r2SCAN predicts that ZrMoSi4C6 in Pmm2 has a density of states within about 0.4 eV of the Fermi level of 0.181 states/eV per atom.